First-principles data

Task: estimate the DFT-PBEsol result for the (1 0 0) tetragonal Cd3BeTe4 surface (space group I-42m, tetragonal) (15.7 Å film).
Answer: ionisation energy 5.5 eV

Task: estimate the DFT (LDA) result for the (1 0 0) tetragonal Al2InP2Sb surface (space group I-4m2, tetragonal) (4.1 Å film).
Answer: ionisation energy 5.0 eV

Task: estimate the TM result for the (0 1 0) orthorhombic Ti2HfSiO8 surface (space group Imm2, orthorhombic) (9.7 Å film).
Answer: ionisation energy 6.8 eV

Q: What does MS0 give for an ultrathin sheet of monoclinic Zr3Hf2S7Se3 (space group Cm, monoclinic) (2 layers)?
A: The ionisation energy is 6.2 eV.

Task: estimate the DFT-r2SCAN result for the (1 0 0) orthorhombic ordered CdS0.6Se0.4 surface (space group Immm, orthorhombic) (7.7 Å film).
Answer: ionisation energy 5.3 eV

Q: What does DFT-HSE06 give for the (1 1 0) orthorhombic HgPb2F6 surface (space group Immm, orthorhombic) (10.0 Å film)?
A: The ionisation energy is 7.7 eV.

Task: estimate the r²SCAN+SOC result for an ultrathin sheet of CdCl2-type CoCl2 (2 layers).
Answer: ionisation energy 6.9 eV

Q: What does optB86b-vdW give for the (1 0 0) tetragonal PtLi2F6 surface (space group P4_2/mnm, tetragonal) (9.3 Å film)?
A: The ionisation energy is 8.2 eV.

Q: What does DFT-PBEsol give for the (110) surface of Li2Ta3N5 (space group C2/m) (7.7 Å film)?
A: The ionisation energy is 3.2 eV.

Q: What does DFT-PBEsol give for the (1 0 0) orthorhombic Zn4HgSTe4 surface (space group Imm2, orthorhombic) (8.5 Å film)?
A: The ionisation energy is 5.4 eV.

Q: What does HISS give for the (010) surface of Rb2LiVS4 (space group Fddd) (9.8 Å film)?
A: The ionisation energy is 6.0 eV.

Task: estimate the EV93 result for the (1 0 0) orthorhombic PtSiS surface (space group Pca2_1, orthorhombic) (11.5 Å film).
Answer: ionisation energy 4.6 eV